Computed values

PBEsol gives the (11-20) surface of NaRhS2 in P-3m1 (10.8 Å film) an electron affinity of 4.3 eV.
TASK gives the (112̄0) surface plane of Mg₂Pb₃S₃Se₂ in R3m, No. 160 (6.0 Å film) an electron affinity of 3.3 eV.
SG4 predicts that the (11-20) surface of KScO2 in P63/mmc (4.8 Å film) has an electron affinity of 1.0 eV.
HSEsol predicts that a (100)-cut slab of BaGaAlTe₄ (about 8 Å thick (on the ordered crystal's own axes), with S for the outermost Te) has an electron affinity of 3.0 eV.
r2SCAN+D3(BJ) gives a two-dimensional crystal of MnCoO₄ in C2/m, No. 12 (3 layers) an electron affinity of 7.7 eV.
r2SCAN-L predicts that a (110)-cut slab of MgGeO₃ (about 8 Å thick, with S for the outermost O) has an electron affinity of 5.1 eV.
r2SCAN+rVV10 predicts that the (11-20) surface of SrSnS3 in R-3 (6.8 Å film) has an electron affinity of 4.4 eV.
r2SCAN+rVV10 predicts that the (110) surface plane of NiTaO₄ in I4₁md, No. 109 (11.6 Å film) has an electron affinity of 7.1 eV.
r²SCAN gives a sheet of Bi2S2Se an electron affinity of 5.2 eV.
HSE12+SOC gives the (112̄0) surface plane of InAl₃P₂As₂ in R3m, No. 160 (8.0 Å film) an electron affinity of 3.9 eV.
r2SCAN+D3(BJ)-ATM gives the (100) surface plane of MgZrN₂ in Pnma, No. 62 (9.6 Å film) an electron affinity of 2.1 eV.
PBEsol gives the (11-20) surface of LaCuS2 in P3m1 (6.1 Å film) an electron affinity of 2.8 eV.